DFT results

* pre-reaction complex of the gas-phase insertion SiH₃N(CH₃)₂ + SiF₂ → CH₃N(CH₃)SiH₂SiHF₂, singlet: ωB97X-D3(BJ) d(Si–H) for the bond broken by the reaction 1.47 Å, Mayer bond index of the Si-H bond that the reaction cleaves 0.97, interatomic distance for the Si-Si bond made in the reaction 3.18 Å, Si–Si Mayer bond order (bond formed in the reaction) 0.05, Si–H distance (bond formed in the reaction) 3.34 Å, MBO of the Si–H bond that forms in the reaction 0.00
* gaseous SiHMe⁺, doublet, cation of: hydrido(methyl)silicon: ωB97X-D3(BJ) r(Si-H) (center to ligand) 1.490 Å, Si–C distance 1.825 Å, carbon–silicon–hydrogen angle 119 °
* SiH₃N(CH₃)₂ + BCl₃ → SiH₂ClN(CH₃)₂ + BHCl₂ ligand-exchange transition state in the gas phase, singlet path: ωB97X-D3(BJ) Si···H separation in the bond undergoing cleavage 1.81 Å, order of the breaking silicon-hydrogen bond from Mayer analysis 0.35, B···Cl separation in the bond undergoing cleavage 1.90 Å, order of the breaking boron-chlorine bond from Mayer analysis 0.90, Si-Cl distance (forming bond) 2.50 Å, forming-bond Si-Cl Mayer BO 0.44
* transition state of the gas-phase oxidative addition Ir(acac)(CO)2 + SiH4 → IrH(SiH3)(acac)(CO)2, singlet path; acac: acetylacetonate: ωB97X-D3(BJ) Si···H separation in the bond undergoing cleavage 1.60 Å, order of the breaking silicon-hydrogen bond from Mayer analysis 0.70, Ir-Si distance (forming bond) 2.58 Å, forming-bond Ir-Si Mayer BO 0.45, Ir-H distance (forming bond) 1.88 Å, forming-bond Ir-H Mayer BO 0.24
* first intermediate in the aqueous cleavage of the Si-H bond of Si(OSiH3)(SiH3)(OH)-H (a cluster model of silicon with oxygen) by OH⁻, 3 further explicit waters, etchant at 1 mol/L, associative path; at this point: adduct: B3LYP-D4/C-PCM internuclear distance of the scissile Si–H bond to the leaving group 1.498 Å
* gas-phase SiH₄ oxidative addition to the (acac)Rh fragment giving (acac)RhH(SiH₃), acac: acetylacetonate: ωB97X-D3(BJ) (remark: the bond is only partly broken in the product) interatomic distance of the former Si–H bond in the product 1.64 Å, Mayer bond order (MBO) of the cleaved Si–H bond in the product 0.61, product Rh-Si bond length (bond formed by the reaction) 2.14 Å, Rh–Si Mayer bond order in the product (new bond) 0.99, product Rh-H bond length (bond formed by the reaction) 1.72 Å, Rh–H Mayer bond order in the product (new bond) 0.36
* gaseous SiH2(PH3)⁻, doublet, anion of: dihydrido(phosphine)silicon: ωB97X-D3(BJ) r(Si-H) (center to ligand) 1.538 Å, Si–P distance 2.680 Å, H–Si–H interatomic angle 94 °, minimum bond angle θ(H–Si–P) 92 °, maximum H–Si–P valence angle 93 °
* gaseous SiHFCl⁻, singlet, anion of: chlorofluorosilyl radical: ωB97X-D3(BJ) Si–H distance 1.545 Å, Si–F distance 1.679 Å, Si–Cl distance 2.240 Å, chlorine–silicon–fluorine angle 98 °, chlorine–silicon–hydrogen angle 93 °, fluorine–silicon–hydrogen angle 96 °